{"compound": "GeIrY2", "system": "slab model of the (010) surface, roughly 8 angstroms thick, using the ordered phase's crystallographic axes, outermost iridium atoms replaced by rhodium", "method": "LDA", "calculated bandgap energy [eV]": 0.0}
{"compound": "Ta7V6", "space_group": "R-3m", "system": "(10-11) surface, 12.9 Å film", "method": "BEEF-vdW", "DOS within ~0.2 eV of EF [states/eV per atom]": 1.201}
{"compound": "PdPtNiTe6", "space_group": "P312", "method": "HSE06", "remark": "doubtful: it includes the strain energy of another functional's geometry", "mixing enthalpy with respect to P-31m Pd2NiTe6 and P-31m Pt2NiTe6 [meV/atom]": 1.943}
{"compound": "MgO3V", "space_group": "No. 63", "method": "PBEsol+DMFT", "maximum long-time d-shell magnetic moment in the paramagnetic phase [μB]": 1.011, "maximum instantaneous local moment of a d shell [μB]": 1.585}